Calculations on a free-standing (10-10) film of 12 cation layers cut from α (corundum, R-3c) Al2O3 (indexed on a 4.8 × 4.8 × 13.0 Å cell, with 9 H2O taken up on each face per 62 Å² cell) with LDA on r2SCAN+rVV10 geometries (remark: not checked against measurements) yield an E_rel (refs. bulk R-3c α phase and free H2O, 0 K) of -256.4 meV per cation.